Computed values

OsGaAl intermetallic (No. 107) | PBEsol | formation enthalpy -0.37 eV atom⁻¹